Computed values

otherwise hydrogen-terminated Ge(110) surface, loss peak (mostly the Ge-H stretch of GeH bonded to three Ge) in the infrared difference spectrum (after less before, reacting groups only, field normal to the surface, 20 cm-1 line width) of the step SiH2Cl2(g) → SiHCl2* + H* (at two bonded surface atoms (bare Ge and bare Ge)), supercell cross-section 1.4 nm² / r2SCAN+rVV10 (remark: not checked against measurements; this method's intensities are noisy on Si and Ge, and weak ones by twofold or more; the product may have lower forms) / equivalent single-line IR intensity of the bleach (peak-height basis, per cell) 12 km/mol
α-cristobalite SiO2(101) with 4.9 NH2 per nm², loss peak (mostly the scissor of NH2 bonded to Si; the lower in wavenumber of 2 such) in the infrared difference spectrum (after less before, reacting groups only, field normal to the surface, 20 cm-1 line width) of the step N-H* + HfCl4 → N-HfCl3* + HCl, 1.6 nm² cell / r2SCAN+rVV10 (remark: not checked against measurements; one of several forms of this termination; the product may have lower forms) / equivalent single-line IR intensity of the bleach (peak-height basis, per cell) 57 km/mol
β-Si₃N₄(0001) (NH₂: 6.0 nm⁻², NH: 6.0 nm⁻²), loss peak (mostly the twist of NH2 bonded to two Si) in the infrared difference spectrum (after less before, reacting groups only, field normal to the surface, 20 cm-1 line width) of the step N-MoF5* + N2H4 → N-MoF4(NHNH2)* + HF (earlier: MoF6 binds at N-H and loses F as HF; one surface proton had also moved), supercell cross-section 1.5 nm² / r2SCAN+rVV10 (remark: not checked against measurements; the product may have lower forms) / equivalent single-line IR intensity of the bleach (peak-height basis, per cell) 45 km/mol
hydroxylated monoclinic HfO₂(-111) slab carrying 2.3 bridging and 2.3 terminal OH groups per square nanometer, loss peak (mostly the O-H stretch of hydrogen-bonded OH bonded to two Hf) in the infrared difference spectrum (after less before, reacting groups only, field normal to the surface, 20 cm-1 line width) of the step OH* + EtSH → SEt* + H2O, supercell cross-section 1.3 nm² / r2SCAN+rVV10 (remark: not checked against measurements; the product may have lower forms) / equivalent single-line IR intensity of the bleach (peak-height basis, per cell) 71 km/mol
otherwise H-covered Si(110), loss peak (mostly the Si-H stretch of SiH bonded to three Si) in the infrared difference spectrum (after less before, reacting groups only, field normal to the surface, 20 cm-1 line width) of the step SiH2Cl2(g) → SiH2Cl* + Cl* (at two bonded surface atoms (bare Si and bare Si)), 1.3 nm² cell / r2SCAN+rVV10 (remark: not checked against measurements; this method's intensities are noisy on Si and Ge, and weak ones by twofold or more; the product may have lower forms) / equivalent single-line IR intensity of the bleach (peak-height basis, per cell) 13 km/mol